CdZn4Te5 (I-4), (1 0 0) surface, 19.4-Å-thick slab
functional: WC
electron affinity: 4.18 eV